two GaSe-type AlSe layers stacked antiparallel in the AbbA CbbC sequence, stacking written from the bottom layer up, anion sites capitalized by optB86b-vdW (remark: not checked against measurements; sensitive to the choice of valence shells) → energy relative to AbbA BaaB stacking -0.07 meV per unit cell, interlayer spacing between the facing atomic planes 3.267 Å
a bilayer of GaSe-type Ga2SSe (Se-Ga-Ga-S from the bottom) on GaSe in AbbA CbbC stacking, sites lettered from the bottom, anions in capitals, strained to a common lattice by LDA (remark: not checked against measurements) → energy relative to AbbA BaaB stacking 3.75 meV per unit cell, interlayer spacing between the facing atomic planes 3.108 Å, electrostatic potential step (vacuum above minus below) -222.2 mV, interlayer shear mode of rigid layers 14.1 cm-1, interlayer breathing mode of rigid layers 24.3 cm-1
a bilayer of GaSe-type GaInS2 (S-In-Ga-S from the bottom) on GaSe in AbbA CbbC stacking, sites lettered from the bottom, anions in capitals, strained to a common lattice by LDA (remark: not checked against measurements) → energy relative to AbbA BaaB stacking 3.04 meV per unit cell, interlayer spacing between the facing atomic planes 2.961 Å, electrostatic potential step (vacuum above minus below) 287.7 mV, interlayer shear mode of rigid layers 14.9 cm-1, interlayer breathing mode of rigid layers 25.0 cm-1
bilayer of GaSe-type In2SSe (S-In-In-Se from the bottom) midway between AbbA BaaB and AbbA CbbC stacking, stacking written from the bottom layer up, anion sites capitalized by HSE06-D3(BJ) on r2SCAN+rVV10 geometries (remark: not checked against measurements; sensitive to the layer spacing, which this method didn't relax) → energy relative to AbbA BaaB stacking 23.58 meV per unit cell
bilayer of GaSe-type In2SeTe (Te-In-In-Se from the bottom) on GaSe-type In2SeTe (Se-In-In-Te from the bottom) in AbbA AccA stacking, stacking written from the bottom layer up, anion sites capitalized by HSE06-D3(BJ) on r2SCAN+rVV10 geometries (remark: not checked against measurements; sensitive to the layer spacing, which this method didn't relax) → energy relative to AbbA BaaB stacking 159.17 meV per unit cell
bilayer of GaSe-type GaInS2 (S-Ga-In-S from the bottom) on GaSe-type GaInS2 (S-In-Ga-S from the bottom) in AbbA AccA stacking, stacking written from the bottom layer up, anion sites capitalized by optB86b-vdW (remark: not checked against measurements) → energy relative to AbbA BaaB stacking 75.38 meV per unit cell, interlayer spacing between the facing atomic planes 3.734 Å
antiparallel bilayer of GaSe-type AlS on GaS in AbbA AccA stacking, atomic planes listed from the bottom, A/B/C for anions, layers strained to share one in-plane unit cell by HSE06-D3(BJ) on r2SCAN+rVV10 geometries (remark: not checked against measurements; sensitive to the layer spacing, which this method didn't relax) → energy relative to AbbA BaaB stacking 82.10 meV per unit cell
bilayer of GaSe-type Ga2SSe (S-Ga-Ga-Se from the bottom) on GaS in AbbA CbbC stacking, atomic planes listed from the bottom, A/B/C for anions, layers strained to share one in-plane unit cell by HSE06-D3(BJ) on r2SCAN+rVV10 geometries (remark: not checked against measurements; sensitive to the layer spacing, which this method didn't relax) → energy relative to AbbA BaaB stacking -2.05 meV per unit cell
a bilayer of GaSe-type GaInTe2 (Te-Ga-In-Te from the bottom) midway between AbbA BaaB and AbbA CbbC stacking, sites lettered from the bottom, anions in capitals by rev-vdW-DF2 (remark: not checked against measurements; sensitive to the choice of valence shells) → energy relative to AbbA BaaB stacking 18.60 meV per unit cell, interlayer spacing between the facing atomic planes 3.470 Å
a bilayer of GaSe-type Ga2SeTe (Te-Ga-Ga-Se from the bottom) on GaSe-type Ga2SeTe (Se-Ga-Ga-Te from the bottom) in AbbA AccA stacking, sites lettered from the bottom, anions in capitals by optB86b-vdW (remark: not checked against measurements; sensitive to the choice of valence shells) → energy relative to AbbA BaaB stacking 84.00 meV per unit cell, interlayer spacing between the facing atomic planes 4.172 Å